Computed values

## rhombohedral PtSn2Se6 in R-3, rhombohedral
rVV10 results
elastic constant C33: 30.37 GPa
elastic constant C44: 12.75 GPa
Poisson's ratio (Hill average): 0.272

## CaScCo2Pb2 in P-3m1
DFT (PBEsol) results
elastic constant C33: 86.11 GPa
elastic constant C44: 36.46 GPa
Poisson's ratio (Hill average): 0.267
longitudinal speed of sound in a polycrystal: 3.788 km/s
transverse speed of sound in a polycrystal: 2.138 km/s
elastic Debye temperature: 259.0 K

## Ti3WCu2 in P4/mmm
DFT (PBEsol) results
elastic constant C33: 175.1 GPa
elastic constant C44: 71.74 GPa
Drude plasma energy (mean over directions): 4.184 eV
Drude plasma energy (in the basal plane): 4.441 eV
Drude plasma energy (along c): 3.615 eV
resistivity times mean free path, ρλ (mean over directions): 8.756 10⁻¹⁶ Ω m²

## tetragonal Ba2SeH2 in I4/mmm, tetragonal
DFT-LDA results
elastic constant C33: 64.98 GPa
elastic constant C44: 17.98 GPa
Poisson's ratio (Hill average): 0.285
longitudinal speed of sound in a polycrystal: 3.670 km/s
transverse speed of sound in a polycrystal: 2.012 km/s
elastic Debye temperature: 235.6 K

## SrNiSnGe2 in I4mm
DFT (PBEsol) results
elastic constant C33: 121.2 GPa
elastic constant C44: 37.55 GPa
Drude plasma energy (mean over directions): 5.079 eV
Drude plasma energy (in the basal plane): 5.471 eV
Drude plasma energy (along c): 4.187 eV
resistivity times mean free path, ρλ (mean over directions): 14.48 10⁻¹⁶ Ω m²

## tetragonal BaAuZn2Si in I4mm, tetragonal
DFT (PBEsol) results
elastic constant C33: 105.7 GPa
elastic constant C44: 43.41 GPa
Poisson's ratio (Hill average): 0.298
longitudinal speed of sound in a polycrystal: 3.877 km/s
transverse speed of sound in a polycrystal: 2.080 km/s
elastic Debye temperature: 251.8 K

## tetragonal MgTl2Se4 in P-42m, tetragonal
DFT (PBEsol) results
elastic constant C33: 33.42 GPa
elastic constant C44: 19.70 GPa
Poisson's ratio (Hill average): 0.290
longitudinal speed of sound in a polycrystal: 2.764 km/s
transverse speed of sound in a polycrystal: 1.502 km/s
elastic Debye temperature: 163.1 K

## V2Ru3Cu in P4/mmm
HSE06 hybrid DFT results
elastic constant C33: 364.0 GPa
elastic constant C44: 114.7 GPa
Poisson's ratio (Hill average): 0.292
longitudinal speed of sound in a polycrystal: 6.524 km/s
transverse speed of sound in a polycrystal: 3.536 km/s
elastic Debye temperature: 499.8 K

## tetragonal In3B2As5 in I-4m2, tetragonal
DFT (PBEsol) results
elastic constant C33: 128.9 GPa
elastic constant C44: 39.90 GPa
Poisson's ratio (Hill average): 0.306
Vickers hardness (empirical estimate): 5.064 GPa
longitudinal speed of sound in a polycrystal: 4.580 km/s
transverse speed of sound in a polycrystal: 2.423 km/s

## tetragonal Cu2ZnCl4 in P-42m, tetragonal
GFN1-xTB (tight binding) results
elastic constant C33: 38.41 GPa
elastic constant C44: 12.41 GPa
Poisson's ratio (Hill average): 0.350
longitudinal speed of sound in a polycrystal: 3.221 km/s
transverse speed of sound in a polycrystal: 1.547 km/s
elastic Debye temperature: 182.0 K

## TaNi2Si2 in I4/mmm
SG4 results
elastic constant C33: 337.3 GPa
elastic constant C44: 93.63 GPa
Poisson's ratio (Hill average): 0.329
longitudinal speed of sound in a polycrystal: 5.957 km/s
transverse speed of sound in a polycrystal: 3.008 km/s
elastic Debye temperature: 431.6 K

## Al2Te4Se in I4/m
DFT (PBEsol) results
elastic constant C33: 75.83 GPa
elastic constant C44: 17.70 GPa
highest zone-centre vibration of the computed cell: 332.5 cm⁻¹
energy of mixing from Al2Se5 and Al2Te5 in the I4/m structure: 76.17 meV/atom
Poisson's ratio (Hill average): 0.173
longitudinal speed of sound in a polycrystal: 3.125 km/s

## tetragonal Rb2Cs2OBr2 in I4/mmm, tetragonal
DFT (PBEsol) results
elastic constant C33: 31.11 GPa
elastic constant C44: 4.16 GPa
Poisson's ratio (Hill average): 0.317
longitudinal speed of sound in a polycrystal: 2.426 km/s
transverse speed of sound in a polycrystal: 1.257 km/s
elastic Debye temperature: 122.7 K

## tetragonal TaNbW4Mo2 in P-4m2, tetragonal
DFT (PBEsol) results
elastic constant C33: 489.4 GPa
elastic constant C44: 106.9 GPa
Poisson's ratio (Hill average): 0.306
longitudinal speed of sound in a polycrystal: 5.352 km/s
transverse speed of sound in a polycrystal: 2.829 km/s
elastic Debye temperature: 373.8 K

## tetragonal ScTiCu4SiAl in P4/mmm, tetragonal
DFT (PBEsol) results
elastic constant C33: 166.3 GPa
elastic constant C44: 84.05 GPa
Poisson's ratio (Hill average): 0.337
longitudinal speed of sound in a polycrystal: 5.803 km/s
transverse speed of sound in a polycrystal: 2.881 km/s
elastic Debye temperature: 405.2 K

## trigonal HfCrC in P3m1, trigonal
DFT (PBEsol) results
elastic constant C33: 340.0 GPa
elastic constant C44: 10.03 GPa
largest spin moment on one atom: 0.610 μB

## hexagonal ScTiB4 in P6/mmm, hexagonal
DFT (PBEsol) results
elastic constant C33: 424.9 GPa
elastic constant C44: 234.7 GPa
Drude plasma energy (mean over directions): 5.284 eV
Drude plasma energy (in the basal plane): 5.402 eV
Drude plasma energy (along c): 5.041 eV
resistivity times mean free path, ρλ (mean over directions): 11.12 10⁻¹⁶ Ω m²

## tetragonal Rb4SeTe in P4/mmm, tetragonal
DFT (PBEsol) results
elastic constant C33: 24.22 GPa
elastic constant C44: 5.67 GPa
Poisson's ratio (Hill average): 0.304
longitudinal speed of sound in a polycrystal: 2.599 km/s
transverse speed of sound in a polycrystal: 1.379 km/s
elastic Debye temperature: 128.1 K

## trigonal La2ZrN3 in P-3m1, trigonal
HSE06 hybrid DFT results
elastic constant C33: 334.1 GPa
elastic constant C44: 109.2 GPa
Poisson's ratio (Hill average): 0.257
longitudinal speed of sound in a polycrystal: 6.458 km/s
transverse speed of sound in a polycrystal: 3.691 km/s
elastic Debye temperature: 488.2 K

## WTaTiC3 in P-6
rev-vdW-DF2 results
elastic constant C33: 742.1 GPa
elastic constant C44: 85.45 GPa
Poisson's ratio (Hill average): 0.298
longitudinal speed of sound in a polycrystal: 6.386 km/s
transverse speed of sound in a polycrystal: 3.423 km/s
elastic Debye temperature: 513.4 K

## tetragonal Cs2Rb2OAt2 in I4/mmm, tetragonal
SG4 results
elastic constant C33: 14.51 GPa
elastic constant C44: 1.35 GPa
Poisson's ratio (Hill average): 0.307

## tetragonal MgLaSn2 in P4/mmm, tetragonal
DFT (PBEsol) results
elastic constant C33: 107.6 GPa
elastic constant C44: 38.43 GPa
Poisson's ratio (Hill average): 0.261
longitudinal speed of sound in a polycrystal: 3.978 km/s
transverse speed of sound in a polycrystal: 2.263 km/s
elastic Debye temperature: 252.7 K

## trigonal In2SnSTe2 in P3m1, trigonal
HSE06 hybrid DFT results
elastic constant C33: 29.21 GPa
elastic constant C44: 15.05 GPa
Poisson's ratio (Hill average): 0.314
longitudinal speed of sound in a polycrystal: 2.843 km/s
transverse speed of sound in a polycrystal: 1.479 km/s
elastic Debye temperature: 159.8 K

## tetragonal Hf4CoSi in I422, tetragonal
DFT (PBEsol) results
elastic constant C33: 160.3 GPa
elastic constant C44: 55.41 GPa
Drude plasma energy (mean over directions): 2.792 eV
Drude plasma energy (in the basal plane): 1.909 eV
Drude plasma energy (along c): 4.013 eV
resistivity times mean free path, ρλ (mean over directions): 16.86 10⁻¹⁶ Ω m²

## hexagonal Y3ZnIn2Al3 in P-62m, hexagonal
DFT (PBEsol) results
elastic constant C33: 114.5 GPa
elastic constant C44: 64.21 GPa
Poisson's ratio (Hill average): 0.260
longitudinal speed of sound in a polycrystal: 4.914 km/s
transverse speed of sound in a polycrystal: 2.797 km/s
elastic Debye temperature: 332.2 K

## hexagonal Nb6CN5 in P-6m2, hexagonal
DFT (PBEsol) results
elastic constant C33: 809.9 GPa
elastic constant C44: 200.9 GPa
Poisson's ratio (Hill average): 0.242
longitudinal speed of sound in a polycrystal: 8.543 km/s
transverse speed of sound in a polycrystal: 4.984 km/s
elastic Debye temperature: 745.8 K

## tetragonal Rb2CdCl2Br2 in I4/mmm, tetragonal
DFT (PBEsol) results
elastic constant C33: 34.34 GPa
elastic constant C44: 4.20 GPa
Poisson's ratio (Hill average): 0.326
longitudinal speed of sound in a polycrystal: 2.827 km/s
transverse speed of sound in a polycrystal: 1.436 km/s
elastic Debye temperature: 150.2 K

## tetragonal ZrTi2AlB in P4/mmm, tetragonal
DFT (PBEsol) results
elastic constant C33: 319.2 GPa
elastic constant C44: 69.94 GPa
Poisson's ratio (Hill average): 0.208
longitudinal speed of sound in a polycrystal: 7.562 km/s
transverse speed of sound in a polycrystal: 4.589 km/s
elastic Debye temperature: 592.9 K

## K2PtF4 in P4/mmm
DFT (PBEsol) results
elastic constant C33: 39.99 GPa
elastic constant C44: 11.72 GPa
Poisson's ratio (Hill average): 0.275
longitudinal speed of sound in a polycrystal: 2.932 km/s
transverse speed of sound in a polycrystal: 1.634 km/s
elastic Debye temperature: 206.3 K

## hexagonal HfSe in P-6m2, hexagonal
r2SCAN meta-GGA results
elastic constant C33: 257.6 GPa
elastic constant C44: 131.2 GPa
Poisson's ratio (Hill average): 0.248
longitudinal speed of sound in a polycrystal: 4.756 km/s
transverse speed of sound in a polycrystal: 2.753 km/s
elastic Debye temperature: 339.6 K

## trigonal B5Al3P5As3 in P3m1, trigonal
DFT (PBEsol) results
elastic constant C33: 313.1 GPa
elastic constant C44: 50.92 GPa
Poisson's ratio (Hill average): 0.245
Vickers hardness (empirical estimate): 10.38 GPa
longitudinal speed of sound in a polycrystal: 7.646 km/s
transverse speed of sound in a polycrystal: 4.443 km/s

## tetragonal SrLa2AlN in P4/mmm, tetragonal
HSE06 hybrid DFT results
elastic constant C33: 107.5 GPa
elastic constant C44: 41.88 GPa
Poisson's ratio (Hill average): 0.217
longitudinal speed of sound in a polycrystal: 4.868 km/s
transverse speed of sound in a polycrystal: 2.927 km/s
elastic Debye temperature: 320.9 K